When Zr2HgBr4 (C2/m, monoclinic) is calculated with r²SCAN+rVV10, the EFG tensor eigenvalue V_zz for Hg is -6.55 ×10²¹ V/m², the Hg quadrupolar asymmetry parameter η_Q is 0.72, the unsigned quadrupole coupling constant (QCC) of Hg is 61.3 MHz and the highest ν_NQR(Hg) is 33.2 MHz.
We ran r2SCAN on Hg2NaO2Cl (P6_222, hexagonal) and found that its EFG tensor eigenvalue V_zz for Hg is -63.7 ×10²¹ V/m² and its Hg quadrupolar asymmetry parameter η_Q is 0.09.
We ran r2SCAN on IrIn2O6 (P4_2/mnm, tetragonal) and found that its u_rms,∥c(In, 298 K) is 0.060 angstrom, its rms displacement of In perpendicular to c at 298 K is 0.075 angstrom, its u_rms,∥c(Ir, 298 K) is 0.050 angstrom, its rms displacement of Ir perpendicular to c at 298 K is 0.056 angstrom, its u_rms,∥c(O, 298 K) is 0.072 angstrom and its rms displacement of O perpendicular to c at 298 K is 0.088 angstrom.
When TiP-type HfAs is calculated with r²SCAN+SOC (remark: The undoped crystal's own electrons and holes change the coefficient by 10 μV/K or more up to 10²¹ per cm³ at 300 K, up to 10²¹ at 600 K and up to 10²¹ at 900 K, and the second set's often at heavier doping and lower temperature too. Those values, of which some even have their sign reversed, hang on the overlap, and on giving electrons and holes the same relaxation time. r2SCAN can close a real gap. HSE06 gives these bands no gap), the Seebeck coefficient S (undoped, DOS scattering, 300 K) is -8 μV/K and the Seebeck coefficient S (undoped, DOS scattering, 600 K) is -8 μV/K.
We ran r²SCAN with HSE06 band edges on vanadium on the tungsten site in RbLaW2O8 (rubidium lanthanum tungstate) (C2/m, monoclinic) (site 4i at 0.3 0 0.07) and found that its E_CBM - E(2-/1-) is 0.60 eV.
We ran HSE06+SOC on In0.25Al0.75As/AlP0.4375Sb0.5625 on In0.25Al0.75As(001) (remark: the electron barrier from the first layer into the second and hole barrier from the first layer into the second missed their lab checks) and found that its CBO (AlP0.4375Sb0.5625 relative to In0.25Al0.75As) is -0.198 eV.
When 193Ir Mössbauer spectroscopy of CuIr2B2 (I4/mmm, tetragonal) is calculated with r2SCAN, the ΔE_Q(Ir) is -0.05 mm/s, the EFG tensor eigenvalue V_zz for Ir is -0.32 ×10²¹ V/m² and the Ir quadrupolar asymmetry parameter η_Q is 0.00.
We ran r²SCAN+SOC on RuInRa2O6 (Fm-3m, cubic) and found that its E_MCA is 0.29 meV per magnetic atom.
We ran r²SCAN+rVV10 on a rhombohedral barium titanate (11-20)/tetragonal BST50(100) [perovskite (110)] stack and found that its interface dipole potential is -0.05 eV.
We ran r²SCAN with HSE06 band edges on F on O's site in LiC2O2 (C2/m) (site 4i at 0.19 0 0.13) and found that its classical barrier ΔE_b for non-radiative hole capture in the 0 charge state is 0.08 eV.
We ran r²SCAN+rVV10 on O2RhF5 (C2/m, monoclinic) and found that its intraband plasma frequency is 0.97 eV, its square root of the mean-square Fermi velocity is 0.78 ×10⁵ m/s, its product of resistivity and mean free path is 43.0 ×10⁻¹⁶ Ω m², its lowest plasma frequency ω_p is 0.59 eV, its largest principal plasma frequency is 1.36 eV and its figure of merit ρλ along the optimal transport axis is 24.5 ×10⁻¹⁶ Ω m².
We ran r²SCAN+SOC on mobile electrons in 6H-cadmium iodide (P3m1, trigonal) and found that its thermopower at 600 K for a doping level of 1e+18 cm⁻³ is -612 μV/K, its thermopower at 600 K for a doping level of 1e+19 cm⁻³ is -414 μV/K, its thermopower at 600 K for a doping level of 1e+20 cm⁻³ is -223 μV/K and its thermopower at 600 K for a doping level of 1e+21 cm⁻³ is -81 μV/K.
We ran r2SCAN on the 197Au Mössbauer spectrum of Ni4AuN (C2/c) and found that its ΔE_Q(Au) is 0.58 mm/s, its EFG tensor eigenvalue V_zz for Au is 5.43 ×10²¹ V/m² and its Au quadrupolar asymmetry parameter η_Q is 0.10.
We ran r2SCAN on Ti2MnSi2 (Immm) and found that its Néel transition temperature is 549 K, its T_ord (mean field) is 752 K and its minimum spin-wave velocity is 39 km s⁻¹.
We ran r²SCAN+U on Mn3VO8 (Cmc21) and found that its Mn RMS displacement per axis at 298 K is 0.057 angstrom, its V RMS displacement per axis at 298 K is 0.062 angstrom and its O RMS displacement per axis at 298 K is 0.068 angstrom.
When Ba3AlO5 (I4/mcm) is calculated with HSE06, the magnitude of the largest O magnetic moment within atomic spheres is 0.84 μB.